DFT results

crystal	system	functional	remark	result
4H-carborundum	Tc_Si defect, at a cubic (k) Si lattice site, total spin moment 2 μB in the +1 charge state and 1 μB in the 0 charge state	DD-r2SCAN	such barriers missed their lab check, and real ones can be far lower	Marcus-theory energy barrier to electron capture, initial charge +1 1.90 eV; classical hole capture barrier at charge 0 from the configuration coordinate diagram 2.41 eV; Marcus activation energy for hole capture by the defect in charge state 0 2.49 eV
bare (111) face of copper	reaction HfCp(NMe2)3 → C11H22HfN3* + H* (by C-H scission; HfCp(NMe2)3 = (cyclopentadienyl)tris(dimethylamido)hafnium) at a full inhibitor layer of 1,3-dimethylimidazol-2-ylidene (bound by IMe → C5H7N2* + ½ H2; 3.4 per nm²), less one molecule per cell,, 1.48 nm² surface unit cell	r2SCAN+rVV10	not checked against measurements; a higher saddle may lie on the way; an unconfirmed saddle; the inhibitors move aside, over an unknown barrier	ΔE‡ relative to the separated reactants 0.68 eV; ΔE‡ (from the adsorbed state) 1.66 eV; ΔE_TS, inhibited minus uninhibited surface, each at its best site 1.32 eV
a-InGaZnO4 (cooling rate 3 K/ps)	In atom (bonded to 6 O at 2.11 to 2.30 Å), melt-quench model no. 7, without defects	r2SCAN with semicore states	such values missed their lab check, which had only other elements; a learned potential made the glass; the sign means little, as η is near 1	¹¹⁵In quadrupolar coupling constant C_Q -208 MHz
β-Si3N4(0001) with 6.0 NH2 and 6.0 NH per nm²	N atom (in BCl2H5HfN3; bonded to 2 H and Hf) of the adsorbed product of the step Hf-N-H* + BCl3 → Hf-N-BCl2* + HCl (earlier: HfCl4 binds at N-H and loses Cl as HCl, then NH3 replaces the grafted group's Cl with NH2, releasing HCl (three times)), coverage 0.67 per nm²	PBEsol ΔSCF on r2SCAN+rVV10 geometries	its lab check passed, but had no case like this; the product may have lower forms	N 1s XPS binding energy referred to the vacuum level of the surface before adsorption and calibrated to a single measured peak 400.92 eV; ΔBE(N 1s) vs. the substrate peak 0.37 eV